bare Cu(100), ordered monolayer of the thiol C4H10S (R-SH → RS* + ½ H2, R = butyl), 4.51 molecules per nm², 2 per cell | optB88-vdW on rev-vdW-DF2 geometries (remark: not checked against measurements; noisy by about 0.05 eV) | bare-substrate work function 4.83 eV